First-principles data

* BDMADMS adsorption on bare Al(111), coverage 0.91 × 10¹⁴ cm⁻², molecular state: r2SCAN+rVV10 min. d(N–Al), adsorbate N to surface Al 2.18 Å, maximum adsorption-induced Si–N bond length change 0.123 Å, maximum adsorption-induced C–N bond length change 0.045 Å, maximum adsorption-induced Si–C bond length change -0.016 Å